Calculations on Sc2Rh2GaAl3 [Cm] with DFT (r2SCAN) yield a minimum Rh–Al interatomic distance of 2.49 Å, a minimum Rh–Ga interatomic distance of 2.54 Å and a minimum Sc–Rh interatomic distance of 2.64 Å.